Simulation summary

r2SCAN+rVV10 run on freestanding (010)-oriented Hf0.5Zr0.5O2 thin film 6 cation layers thick, cut from the ferroelectric orthorhombic Pca2_1 phase, pristine surfaces, applied biaxial strain +3%, c-axis polarization, Hf and Zr occupying alternate cation planes (remark: not checked against measurements; it may have no barrier to the lower form; only metastable) finished: surface energy (mean of both faces, relative to the equally strained crystal) = 2.0 J/m2, energy relative to the bulk monoclinic (P21/c) phase without strain = 704.4 meV per cation, energy above the lowest structure found for this film = 63 meV per cation, magnitude of the difference between its faces' vacuum levels = 0.00 eV
harmonic transition-state theory on r2SCAN+rVV10//rev-vdW-DF2 run on H abstraction from the hfac ligand, Ir(hfac)(CO)2* → Ir(CF3C(O)CC(CF3)O)(CO)2* + H*, on NH-covered Ir(211) (7.7 nm⁻²), 1.82 nm² cell, hfac: hexafluoroacetylacetonate (remark: the same calculation in rev-vdW-DF2 missed its lab check on clean surfaces' barriers; the barrier may be far too high, as the path may not begin at the reactant's lowest pose; may be too fast, as any rise to the separated fragments isn't counted) finished: log10 of the reaction probability per collision from the gas (300 °C, if the layer doesn't block it) = 0.0
PBE0-D3(BJ)//ωB97X-D3(BJ) run on the product complex of the gas-phase ligand exchange NbHCl4 + AlH3 → NbH2Cl3 + AlH2Cl, singlet (remark: not checked against measurements) finished: enthalpy at 298 K relative to the separated reactants = -165.5 kJ/mol
HSE06 ΔSCF on r2SCAN+rVV10 geometries run on surface-fluorinated (-111)-oriented monoclinic HfO2 (fluorine areal density 18.3 nm⁻²), surface F atom (bonded to Hf; 0.5 Å below the adsorbate-free surface's top heavy atom) beside intact adsorbed SiH3(NiPr2), surface coverage 0.76 nm⁻² (remark: its lab check passed, but had no case like this; the surface is metastable, as it has a lower form; a bond of the surface opens) finished: core-level F 1s binding energy (from the vacuum level of the adsorbate-free surface, calibrated to one measured line) = 691.14 eV